Compound & Space group & Theory & Computed band gap [eV] \\
\hline
monoclinic AgHg2TlSe2S2 & Cm, #8 & HISS & 0.37 \\